[PBE] rhombohedral TiSc2BaO6 in R32, no. 155: volume = 14 Å³ per atom